Relaxed structures from a DFT study of interstitial O near the interface of SiO2 on GaN(1-100)

They can include metastable forms and reference structures, such as a clean host or a free molecule. Learned potentials proposed many of the starting structures, and made any amorphous part.

A periodic cell (Ga80H4N80O71Si35, charge +1, net moment 1 μB), relaxed in r2SCAN:
270
Lattice="12.7344 0 0 0 10.3688 0 -0.7418 0.9081 25.2844" pbc="T T T"
N 10.892 4.694 0.393
Ga 10.907 2.722 0.567
N 1.404 4.739 0.633
N 4.585 4.833 0.602
Ga 10.935 7.931 0.627
Ga 1.397 8.035 0.591
N 10.855 9.883 0.631
N 1.47 10.023 0.582
Ga 1.411 2.785 0.652
N 7.706 4.602 0.668
Ga 7.74 8.011 0.672
Ga 4.602 2.876 0.774
Ga 4.558 8.057 0.789
N 4.63 10.008 0.81
Ga 7.733 2.691 0.916
N 7.701 9.979 0.885
Ga 12.485 5.416 1.42
Ga 12.525 0.228 1.466
N 12.517 2.178 1.545
Ga 9.328 5.356 1.5
Ga 2.982 5.474 1.547
Ga 6.174 5.418 1.632
N 9.345 7.304 1.608
N 12.55 7.366 1.571
Ga 9.349 0.203 1.699
Ga 2.993 0.274 1.665
N 9.406 2.146 1.701
N 2.989 2.223 1.655
N 2.925 7.414 1.66
N 6.166 7.362 1.675
Ga 6.154 0.261 1.819
N 6.117 2.2 1.818
N 12.51 4.774 3.307
Ga 12.515 2.808 3.377
N 3 4.798 3.387
N 9.327 4.762 3.374
Ga 9.347 7.966 3.44
Ga 12.534 7.998 3.398
N 12.532 9.96 3.356
Ga 2.98 2.842 3.468
Ga 9.367 2.81 3.489
N 6.158 4.796 3.484
Ga 2.951 8.02 3.481
Ga 6.163 7.994 3.507
N 9.349 9.921 3.507
N 2.976 9.975 3.481
Ga 6.154 2.847 3.589
N 6.153 9.943 3.599
Ga 1.385 5.419 4.243
Ga 1.36 0.235 4.338
Ga 10.963 0.209 4.348
N 1.365 2.191 4.344
Ga 10.922 5.41 4.251
Ga 4.545 0.244 4.442
Ga 7.773 0.223 4.439
N 4.54 2.199 4.449
N 7.78 2.183 4.441
N 10.962 2.165 4.377
Ga 4.553 5.438 4.383
Ga 7.771 5.417 4.376
N 1.359 7.366 4.396
N 4.543 7.384 4.42
N 7.768 7.361 4.416
N 10.959 7.355 4.37
N 1.413 4.774 6.097
N 10.905 4.77 6.107
Ga 1.374 2.809 6.174
Ga 10.938 2.804 6.194
N 4.559 4.798 6.236
N 7.771 4.787 6.233
Ga 1.396 8.005 6.228
Ga 7.759 8.01 6.247
Ga 10.934 7.994 6.21
N 1.389 9.945 6.188
N 10.935 9.933 6.199
Ga 4.557 2.844 6.259
Ga 7.77 2.832 6.259
Ga 4.554 8.02 6.255
N 4.548 9.971 6.268
N 7.763 9.963 6.271
Ga 12.53 5.469 6.802
N 12.524 2.09 7.064
N 2.946 2.205 7.143
Ga 2.953 5.438 7.128
Ga 6.168 5.434 7.141
Ga 9.368 5.422 7.147
Ga -0.204 10.517 7.102
Ga 9.364 10.609 7.147
N 6.165 2.201 7.16
N 9.369 2.201 7.18
N -0.195 7.347 7.206
N 2.958 7.385 7.209
N 6.152 7.384 7.17
N 9.367 7.369 7.164
Ga 2.953 10.616 7.15
Ga 6.153 10.612 7.154
O 12.48 4.356 8.402
Ga -0.234 2.479 8.917
Ga 2.95 2.847 8.964
Ga 6.165 2.848 8.986
Ga 9.352 2.843 9.019
N 2.941 4.814 8.981
N 6.168 4.801 8.987
N 9.367 4.8 9.014
Ga 6.146 8.032 9.007
Ga 9.348 8.043 8.985
N -0.206 9.963 8.988
N 2.964 9.996 8.986
N 6.145 9.982 8.984
N 9.344 9.988 8.986
Ga -0.178 7.992 9.087
Ga 2.985 8.062 9.055
N -0.223 5.141 9.504
N 1.37 2.174 9.878
N 4.558 2.21 9.864
N 7.746 2.232 9.948
Ga 7.746 5.42 9.941
Ga 4.576 5.457 9.883
N 7.761 7.372 9.872
Ga 4.556 10.618 9.911
Ga 7.732 10.644 9.88
Ga 10.923 10.574 9.938
N 10.929 2.192 9.961
N 4.558 7.405 9.989
N 10.917 7.44 10.002
Ga 1.396 10.55 9.966
Ga 1.56 5.587 10.08
N 1.445 7.497 10.137
Ga 10.738 5.52 10.155
Ga 1.374 2.893 11.66
Ga 4.55 2.869 11.669
N 4.551 4.828 11.691
Ga 7.77 8.051 11.663
N 4.526 9.979 11.728
N 7.722 9.997 11.678
Ga 7.709 2.855 11.813
Ga 10.939 2.868 11.812
N 7.78 4.799 11.804
N 1.388 4.859 11.821
Ga 10.95 8.05 11.841
N 1.38 9.972 11.8
N 10.945 9.987 11.765
N 10.862 4.816 11.929
Ga 4.575 8.045 11.862
Ga 1.424 8.063 12.097
N 2.953 2.254 12.533
N -0.162 2.187 12.635
N 6.247 7.353 12.627
Ga 9.308 10.612 12.621
N 6.089 2.159 12.708
N 9.328 2.171 12.652
Ga 6.141 5.399 12.666
N 9.307 7.443 12.689
Ga -0.207 10.588 12.736
Ga 2.972 10.646 12.742
Ga 6.131 10.566 12.67
Ga -0.219 5.399 12.828
Ga 3.018 5.435 12.75
Ga 9.291 5.46 12.901
N -0.245 7.352 12.948
N 3.103 7.398 13.145
H 9.347 2.454 13.635
Si 2.913 2.862 14.194
O 2.929 4.449 14.231
O 5.987 4.422 14.188
O 6.083 9.56 14.193
O 9.15 9.808 14.218
H 2.906 10.295 14.213
Si 0.042 2.779 14.284
Si 5.774 2.845 14.325
O -0.176 4.362 14.317
Si 6.364 7.989 14.279
Si 9.204 8.214 14.296
O -0.224 9.642 14.301
O 9.401 5.028 14.65
Si 12.144 8.106 14.563
O 1.517 2.301 14.796
O 4.299 2.332 14.823
Si 3.634 7.514 14.935
O 7.817 7.628 14.923
O 5.207 7.095 14.968
O 10.595 7.784 14.973
O 11.643 1.926 15.054
O 6.732 2.159 15.389
O 3.696 8.952 15.713
O 0.158 7.397 15.792
O 2.841 6.479 15.878
Si 9.331 4.694 16.223
Si 11.35 2.272 16.607
O 10.358 3.512 16.614
O 7.878 4.123 16.607
Si 7.261 2.663 16.831
O 8.234 1.436 17.141
O 0.023 2.702 17.258
O 9.628 5.875 17.273
Si 3.899 9.194 17.325
O 10.766 1.002 17.409
Si 0.094 7.614 17.416
Si 2.783 6.437 17.517
O 0.398 9.195 17.586
O 2.797 10.325 17.686
O 6.223 2.858 18.029
O 1.241 6.612 17.973
O 3.63 7.734 17.993
O 5.295 9.651 18.029
Si 9.349 1.044 18.2
O 3.421 5.113 18.182
O 11.472 7.322 18.221
Si 1.432 10.017 18.506
Si 10.122 6.542 18.654
Si 0.414 2.524 18.817
O 9.029 9.99 18.81
O 0.812 0.993 19.098
O 1.607 3.514 19.112
O 8.924 7.486 19.173
O 9.388 2.211 19.324
Si 3.088 4.017 19.345
O 4.104 2.772 19.362
Si 5.692 2.535 19.511
Si 5.625 9.842 19.636
O 11.912 2.946 19.743
O 1.812 9.02 19.693
O 6.021 1.014 19.903
O 10.451 5.585 19.941
Si 8.545 8.883 19.864
O 6.934 8.974 20.076
Si 10.573 2.375 20.42
O 4.303 9.528 20.539
O 6.353 3.45 20.682
O 3.154 4.63 20.828
Si 2.901 8.747 20.832
O 10.895 0.892 20.945
O 3.264 7.192 20.854
O 8.161 5.325 21.144
O 5.476 5.857 21.206
O 9.418 9.083 21.232
Si 9.759 5.059 21.317
O 10.062 3.472 21.483
Si 6.675 4.8 21.506
Si 3.875 5.881 21.506
O 12.058 8.959 21.767
Si 10.719 9.893 21.787
O 2.067 9.098 22.161
O 10.353 5.744 22.697
Si 0.581 9.257 22.783
O 6.675 4.671 23.134
O 3.478 5.808 23.087
O 0.325 10.848 23.097
O 10.547 10.412 23.305
O 2.64 0.879 23.826
O 8.222 11.032 23.807
O 8.268 6.591 23.922
O 5.437 11.062 23.868
Si 9.875 6.456 24.076
O 5.635 6.83 24.108
Si 1.104 1.274 24.234
Si 6.891 5.844 24.217
O 0.535 8.4 24.152
Si 9.754 1.027 24.266
O 10.1 2.592 24.344
O 0.792 2.837 24.339
Si 4.045 6.63 24.341
O 10.436 7.916 24.351
Si 6.869 1.164 24.521
Si 4.041 1.294 24.477
O 4.09 2.89 24.521
O 3.476 8.107 24.509
H 7.056 8.719 24.451
O 6.964 2.737 24.639
H 0.696 5.984 24.95

A periodic cell (Ga80H4N80O71Si35, charge +1, net moment 1 μB), relaxed in r2SCAN:
270
Lattice="12.7344 0 0 0 10.3688 0 -0.7418 0.9081 25.2844" pbc="T T T"
N 10.885 4.7 0.403
Ga 10.898 2.729 0.574
N 4.559 4.842 0.623
Ga 10.926 7.936 0.621
Ga 1.383 8.047 0.592
Ga 7.71 8.018 0.638
N 10.847 9.888 0.634
N 1.459 10.036 0.589
Ga 1.398 2.798 0.668
N 7.696 4.606 0.681
N 1.386 4.75 0.659
Ga 4.586 2.887 0.787
Ga 4.538 8.065 0.783
N 4.616 10.017 0.812
Ga 7.72 2.698 0.924
N 7.689 9.985 0.884
Ga 12.469 5.426 1.448
Ga 12.515 0.24 1.471
Ga 9.319 5.355 1.509
N 12.505 2.19 1.563
Ga 6.159 5.427 1.634
Ga 2.957 5.483 1.582
N 9.313 7.304 1.563
N 12.539 7.376 1.581
Ga 9.337 0.211 1.698
Ga 2.983 0.288 1.673
N 2.975 2.239 1.675
N 9.396 2.152 1.706
N 2.909 7.424 1.664
N 6.148 7.371 1.663
Ga 6.142 0.268 1.819
N 6.104 2.206 1.823
N 12.495 4.792 3.343
Ga 12.502 2.827 3.395
N 2.956 4.825 3.434
N 9.323 4.766 3.39
Ga 9.293 7.965 3.376
Ga 12.52 8.012 3.405
N 12.531 9.97 3.364
Ga 9.355 2.815 3.496
Ga 2.967 2.869 3.487
N 6.136 4.803 3.482
Ga 2.942 8.032 3.476
Ga 6.142 8.003 3.494
N 9.341 9.919 3.508
N 2.966 9.988 3.488
Ga 6.141 2.854 3.593
N 6.142 9.951 3.598
Ga 10.961 0.215 4.343
Ga 1.356 0.279 4.336
Ga 1.337 5.434 4.338
Ga 10.917 5.394 4.309
N 10.9 7.352 4.297
Ga 7.762 0.228 4.439
Ga 4.539 0.257 4.449
N 1.351 2.224 4.363
N 7.767 2.185 4.44
N 10.951 2.156 4.382
Ga 7.751 5.417 4.373
Ga 4.539 5.451 4.394
N 1.343 7.394 4.428
N 4.531 7.398 4.421
N 7.743 7.365 4.401
N 4.528 2.211 4.455
Ga 10.676 8.05 6.042
N 10.861 4.694 6.149
Ga 10.898 2.749 6.208
Ga 1.381 2.802 6.207
N 1.36 4.783 6.194
N 4.549 4.807 6.236
N 7.742 4.78 6.22
Ga 7.699 8.012 6.239
Ga 1.584 8.139 6.178
N 10.959 9.938 6.218
N 1.412 10.055 6.196
Ga 7.756 2.828 6.262
Ga 4.559 2.857 6.268
Ga 4.59 8.031 6.262
N 4.559 9.981 6.272
N 7.758 9.96 6.267
O 11.983 6.962 6.99
Ga 12.453 5.081 7.121
Ga 2.953 5.445 7.148
Ga 9.329 5.405 7.144
N 9.287 7.366 7.145
Ga 2.987 0.281 7.185
N 2.963 2.222 7.162
N 6.16 2.205 7.169
N 9.337 2.17 7.192
N 12.51 2.189 7.16
Ga 6.157 5.425 7.155
N 3.025 7.399 7.223
N 6.146 7.374 7.183
Ga -0.187 10.58 7.177
Ga 6.159 10.621 7.168
Ga 9.349 10.596 7.172
N 0.263 7.692 7.509
Ga -0.216 2.8 9.02
Ga 6.175 2.848 9.001
Ga 9.346 2.841 9.029
Ga 2.978 2.864 8.985
N -0.205 4.78 9.005
N 2.964 4.821 8.981
N 6.181 4.801 8.996
N 9.368 4.796 8.991
Ga 6.169 8.024 9.022
Ga 9.394 8.019 8.988
N 2.97 9.985 9.005
N 6.16 9.974 8.989
N 9.37 9.97 8.999
Ga 3 8.041 9.094
N -0.184 10.03 9.051
Ga -0.087 8.124 9.363
N 1.394 2.201 9.883
N 4.575 2.197 9.875
Ga 7.78 5.413 9.945
Ga 1.391 5.467 9.936
Ga 4.577 5.454 9.892
N 7.794 7.366 9.871
Ga 4.572 10.605 9.929
Ga 7.749 10.629 9.891
Ga 10.936 10.633 9.949
N 7.751 2.217 9.959
N 10.929 2.214 9.963
Ga 10.942 5.419 9.96
N 4.587 7.402 10.003
N 10.985 7.38 9.972
Ga 1.426 10.622 9.988
N 1.492 7.41 10.205
Ga 1.388 2.884 11.67
Ga 4.563 2.856 11.68
N 1.367 4.839 11.738
N 4.57 4.814 11.691
Ga 7.788 8.04 11.664
N 4.544 9.968 11.744
N 7.736 9.986 11.687
Ga 7.721 2.841 11.827
Ga 10.947 2.864 11.808
N 7.797 4.782 11.799
N 10.918 4.811 11.811
Ga 10.959 8.008 11.825
N 1.402 9.946 11.8
N 10.957 9.958 11.752
Ga 4.596 8.034 11.876
Ga 1.466 8.028 12.127
N 2.964 2.238 12.539
N -0.156 2.156 12.627
N 6.268 7.339 12.631
Ga 9.332 10.593 12.624
N 6.098 2.147 12.727
N 9.343 2.158 12.662
Ga 2.996 5.422 12.676
Ga 6.16 5.386 12.668
N 9.327 7.424 12.678
Ga -0.193 10.557 12.729
Ga 6.148 10.553 12.688
Ga -0.205 5.378 12.778
Ga 9.347 5.442 12.829
Ga 2.984 10.632 12.755
N -0.229 7.33 12.941
N 3.126 7.374 13.151
H 9.364 2.436 13.646
Si 2.905 2.874 14.187
O 6.005 4.415 14.192
O 2.889 4.46 14.176
O 6.106 9.54 14.205
O 9.171 9.78 14.215
H 2.922 10.286 14.229
Si 0.041 2.764 14.267
Si 5.771 2.842 14.339
O -0.191 4.345 14.274
Si 6.387 7.968 14.284
Si 9.227 8.185 14.291
O -0.21 9.617 14.298
O 9.46 5.014 14.594
Si 12.162 8.078 14.554
O 1.516 2.304 14.795
O 4.287 2.365 14.837
Si 3.655 7.476 14.935
O 7.842 7.601 14.921
O 5.232 7.072 14.974
O 10.615 7.756 14.97
O 11.653 1.913 15.056
O 6.698 2.139 15.418
O 3.704 8.918 15.711
O 0.181 7.373 15.783
O 2.868 6.442 15.886
Si 9.359 4.695 16.172
O 7.9 4.12 16.532
Si 11.368 2.276 16.606
O 10.381 3.522 16.603
Si 7.28 2.675 16.826
O 8.259 1.45 17.129
O 9.625 5.874 17.241
O 0.038 2.708 17.262
Si 3.905 9.175 17.319
O 10.785 1.012 17.42
Si 0.107 7.59 17.405
Si 2.797 6.419 17.521
O 0.404 9.172 17.581
O 2.8 10.306 17.676
O 1.253 6.593 17.971
O 3.639 7.719 18
O 5.299 9.641 18.022
O 6.289 2.904 18.061
Si 9.362 1.055 18.198
O 3.434 5.099 18.194
O 11.482 7.296 18.204
Si 1.436 9.998 18.497
Si 10.121 6.533 18.626
Si 0.425 2.51 18.818
O 9.031 10.004 18.811
O 0.81 0.973 19.088
O 1.63 3.482 19.126
O 8.933 7.493 19.145
O 9.397 2.223 19.322
O 4.136 2.77 19.362
Si 3.106 4.003 19.353
Si 5.723 2.538 19.52
Si 5.633 9.837 19.626
O 1.819 9.007 19.689
O 11.929 2.939 19.751
O 6.042 1.008 19.886
O 10.437 5.582 19.925
Si 8.552 8.882 19.851
O 6.94 8.966 20.067
Si 10.58 2.382 20.42
O 4.311 9.527 20.534
O 6.36 3.436 20.718
O 3.159 4.623 20.835
Si 2.906 8.752 20.834
O 3.263 7.195 20.883
O 10.887 0.898 20.952
O 8.156 5.332 21.142
O 5.473 5.852 21.22
O 9.422 9.076 21.223
Si 9.754 5.066 21.309
O 10.068 3.482 21.482
Si 6.677 4.8 21.519
Si 3.872 5.875 21.519
O 12.059 8.97 21.769
Si 10.714 9.895 21.785
O 2.068 9.126 22.157
O 10.337 5.752 22.696
Si 0.582 9.274 22.782
O 6.687 4.681 23.147
O 3.471 5.795 23.101
O 0.313 10.864 23.104
O 10.533 10.409 23.306
O 2.626 0.897 23.831
O 8.212 11.045 23.809
O 8.259 6.612 23.944
O 5.424 11.081 23.869
Si 9.868 6.462 24.08
O 5.617 6.825 24.128
Si 1.091 1.29 24.241
Si 6.885 5.853 24.23
O 0.538 8.418 24.152
Si 9.748 1.033 24.266
O 10.1 2.596 24.351
O 0.779 2.853 24.354
Si 4.024 6.628 24.353
O 10.446 7.916 24.353
H 6.996 8.754 24.413
Si 6.859 1.176 24.522
Si 4.028 1.311 24.481
O 4.075 2.906 24.532
O 3.458 8.107 24.509
O 6.956 2.748 24.645
H 0.678 6 24.977

A periodic cell (Ga80H4N80O71Si35, charge +1, net moment 1 μB), relaxed in r2SCAN:
270
Lattice="12.7344 0 0 0 10.3688 0 -0.7418 0.9081 25.2844" pbc="T T T"
N 10.906 4.699 0.406
Ga 10.918 2.727 0.579
N 4.588 4.838 0.614
Ga 10.945 7.932 0.631
Ga 1.405 8.038 0.592
N 10.864 9.886 0.633
N 1.476 10.027 0.588
Ga 1.417 2.79 0.667
N 7.726 4.608 0.688
N 1.408 4.743 0.655
Ga 7.755 8.014 0.675
Ga 4.607 2.881 0.782
Ga 4.567 8.06 0.779
N 4.636 10.012 0.813
Ga 7.746 2.697 0.931
N 7.711 9.982 0.891
Ga 12.532 0.233 1.476
Ga 9.351 5.36 1.528
Ga 12.492 5.42 1.45
N 12.524 2.183 1.562
Ga 6.184 5.424 1.634
Ga 2.983 5.476 1.571
N 9.358 7.308 1.617
N 12.558 7.371 1.576
Ga 9.36 0.208 1.706
Ga 3 0.279 1.672
N 2.996 2.229 1.667
N 9.419 2.152 1.717
N 2.939 7.416 1.65
N 6.175 7.367 1.668
Ga 6.161 0.265 1.819
N 6.124 2.203 1.821
N 12.516 4.781 3.338
Ga 12.523 2.818 3.396
N 2.99 4.804 3.417
N 9.362 4.773 3.411
Ga 9.365 7.97 3.447
Ga 12.542 8.003 3.404
N 12.538 9.966 3.366
Ga 2.983 2.85 3.481
Ga 9.384 2.821 3.506
N 6.168 4.801 3.483
Ga 2.966 8.023 3.467
Ga 6.172 7.999 3.498
N 9.361 9.927 3.517
N 2.98 9.979 3.486
Ga 6.16 2.852 3.59
N 6.16 9.947 3.599
Ga 1.365 0.247 4.348
Ga 1.371 5.418 4.31
Ga 10.959 5.418 4.329
Ga 4.551 0.247 4.442
Ga 7.778 0.231 4.435
Ga 10.974 0.221 4.362
N 1.371 2.2 4.363
N 4.549 2.201 4.45
N 7.786 2.189 4.441
N 10.974 2.178 4.404
Ga 4.562 5.44 4.383
Ga 7.782 5.42 4.375
N 1.381 7.369 4.37
N 4.556 7.386 4.41
N 7.776 7.365 4.407
N 10.968 7.367 4.388
Ga 1.382 2.825 6.194
Ga 10.953 2.832 6.22
N 1.388 4.78 6.17
N 4.576 4.795 6.229
N 7.777 4.798 6.231
N 10.95 4.792 6.199
Ga 1.425 8.012 6.177
Ga 4.565 8.019 6.242
Ga 7.755 8.014 6.225
Ga 10.967 8.009 6.223
N 1.38 9.964 6.201
N 10.949 9.957 6.22
Ga 4.563 2.842 6.26
Ga 7.769 2.844 6.254
N 4.554 9.969 6.267
N 7.762 9.964 6.268
Ga 9.361 0.265 7.126
N -0.202 2.161 7.13
N 2.96 2.192 7.142
Ga -0.186 5.401 7.119
Ga 2.969 5.425 7.123
Ga 6.175 5.433 7.143
N -0.141 7.366 7.132
Ga -0.203 10.59 7.128
N 6.173 2.202 7.164
N 9.364 2.209 7.168
Ga 9.371 5.424 7.153
N 2.975 7.381 7.19
N 6.158 7.386 7.167
N 9.37 7.384 7.169
Ga 2.957 10.608 7.152
Ga 6.154 10.614 7.156
N -0.144 4.687 8.944
Ga 0.1 8.056 8.895
Ga 9.143 8.14 8.91
Ga -0.18 2.748 8.954
Ga 2.97 2.832 8.961
Ga 9.319 2.796 9.01
Ga 6.159 2.854 8.987
N 2.973 4.788 8.963
N 6.18 4.803 8.99
N 9.349 4.768 8.998
Ga 3.015 8.023 9.044
Ga 6.1 8.027 9.005
N -0.217 9.942 8.999
N 2.953 9.965 8.988
N 6.132 9.976 8.987
N 9.305 10.056 8.98
O 11.454 6.911 9.653
N 1.392 2.15 9.876
N 4.567 2.192 9.871
Ga 10.988 5.049 9.924
Ga 1.394 5.435 9.9
Ga 4.568 5.437 9.878
Ga 7.766 5.417 9.946
N 7.691 7.373 9.891
Ga 4.541 10.605 9.914
Ga 10.922 10.589 9.94
Ga 7.695 10.662 9.904
N 7.726 2.235 9.971
N 10.938 2.203 9.951
N 4.555 7.386 10.001
Ga 1.391 10.572 9.96
N 1.468 7.39 10.076
N 10.517 7.711 10.211
Ga 1.377 2.877 11.645
Ga 4.545 2.854 11.671
N 1.348 4.843 11.716
N 4.556 4.811 11.684
Ga 7.739 8.052 11.685
N 4.514 9.966 11.735
N 7.707 9.998 11.699
Ga 10.933 2.815 11.826
Ga 7.692 2.863 11.83
N 7.778 4.803 11.807
N 10.897 4.785 11.815
N 1.365 9.933 11.78
N 10.922 10.038 11.805
Ga 4.558 8.032 11.867
Ga 1.405 8.019 12.038
Ga 10.894 8.126 12.045
N 2.945 2.235 12.531
N -0.154 2.167 12.634
N 6.227 7.347 12.649
N 6.078 2.153 12.728
N 9.308 2.185 12.684
Ga 2.976 5.421 12.657
Ga 6.131 5.395 12.671
Ga -0.19 10.58 12.748
Ga 2.953 10.624 12.737
Ga 6.107 10.559 12.69
Ga 9.271 10.63 12.668
Ga -0.223 5.378 12.758
Ga 9.322 5.452 12.836
N 9.248 7.441 12.757
N -0.27 7.336 12.949
N 3.069 7.375 13.115
H 9.334 2.489 13.661
Si 2.893 2.876 14.177
O 5.995 4.419 14.195
O 2.882 4.463 14.158
O 6.055 9.55 14.211
H 2.865 10.288 14.212
Si 0.038 2.785 14.271
Si 5.756 2.847 14.341
O -0.19 4.366 14.267
Si 6.329 7.977 14.304
O -0.231 9.62 14.307
O 9.11 9.8 14.253
Si 9.156 8.205 14.362
O 9.491 5.027 14.597
Si 12.138 8.087 14.588
O 1.507 2.316 14.798
O 4.271 2.365 14.832
Si 3.589 7.482 14.915
O 5.165 7.072 14.966
O 7.77 7.626 14.991
O 10.579 7.798 14.995
O 11.643 1.934 15.052
O 6.682 2.145 15.423
O 3.65 8.924 15.692
O 0.145 7.367 15.806
O 2.802 6.449 15.867
Si 9.376 4.704 16.177
O 7.915 4.121 16.504
Si 11.374 2.28 16.611
O 10.403 3.54 16.622
Si 7.284 2.685 16.821
O 8.262 1.458 17.12
O 9.626 5.885 17.245
O 0.056 2.689 17.255
Si 3.883 9.174 17.301
O 10.782 1.015 17.414
Si 0.089 7.596 17.431
Si 2.769 6.418 17.506
O 0.395 9.177 17.585
O 2.788 10.31 17.673
O 1.233 6.593 17.984
O 3.622 7.714 17.972
O 5.285 9.632 17.997
O 6.311 2.938 18.064
Si 9.359 1.05 18.194
O 3.414 5.096 18.164
O 11.465 7.315 18.231
Si 1.431 9.999 18.503
Si 10.11 6.532 18.643
Si 0.43 2.507 18.819
O 9.029 9.988 18.782
O 0.811 0.972 19.103
O 1.63 3.481 19.135
O 8.916 7.482 19.16
O 9.389 2.207 19.328
O 4.142 2.781 19.339
Si 3.107 4.01 19.341
Si 5.729 2.55 19.512
Si 5.626 9.842 19.601
O 11.918 2.943 19.726
O 1.82 8.997 19.683
O 6.043 1.013 19.847
Si 8.546 8.885 19.845
O 10.437 5.574 19.93
O 6.933 8.975 20.049
Si 10.584 2.374 20.416
O 4.305 9.544 20.513
O 6.358 3.427 20.727
O 3.175 4.637 20.817
Si 2.912 8.753 20.828
O 10.911 0.891 20.936
O 3.292 7.203 20.87
O 8.168 5.312 21.156
O 5.495 5.85 21.213
O 9.423 9.091 21.211
Si 9.767 5.055 21.322
O 10.082 3.47 21.484
Si 6.685 4.79 21.53
Si 3.893 5.881 21.511
O 12.064 8.965 21.768
Si 10.722 9.896 21.781
O 2.073 9.118 22.15
O 10.362 5.744 22.7
Si 0.588 9.268 22.782
O 3.496 5.799 23.091
O 0.328 10.858 23.103
O 6.685 4.673 23.156
O 10.545 10.418 23.296
O 2.644 0.886 23.831
O 8.227 11.041 23.81
O 8.281 6.591 23.93
O 5.444 11.072 23.875
Si 9.888 6.457 24.085
O 5.645 6.828 24.128
O 0.549 8.41 24.15
Si 1.108 1.281 24.242
Si 6.906 5.848 24.236
Si 9.761 1.033 24.268
Si 4.052 6.628 24.348
O 10.109 2.597 24.353
O 0.797 2.844 24.351
O 10.448 7.919 24.353
Si 6.877 1.17 24.53
Si 4.046 1.302 24.483
O 4.093 2.898 24.527
O 3.487 8.108 24.499
H 7.078 8.722 24.454
O 6.975 2.743 24.653
H 0.696 5.991 24.973
